Calculated properties

[r2SCAN] La2IrPdCu (P4/nmm, tetragonal): average imaginary part of the interband relative permittivity (800–2500 nm) = 31
[r2SCAN] TiCrAl (Amm2, orthorhombic): Drude plasma frequency = 1.03 eV, root-mean-square Fermi velocity = 0.96 ×10⁵ m/s, product of resistivity and mean free path = 47.7 ×10⁻¹⁶ Ω m², lowest plasma frequency ωp = 0.97 eV, largest principal value of ωp = 1.08 eV, ρ × λ (best axis) = 44.1 ×10⁻¹⁶ Ω m²
[HSE06] KV2SbO8 (Pnma): calculated smallest direct gap = 4.65 eV, calculated band gap with SOC = 4.58 eV, calculated direct band gap with SOC = 4.65 eV
[r2SCAN+rVV10] ScSe3 (Cmcm): G = 31.3 GPa, Young's modulus = 79.9 GPa, Poisson's ratio (μ) = 0.28, mass density = 5.55 g/cm^3, bulk modulus under hydrostatic loading = 51.5 GPa, A^U = 3.0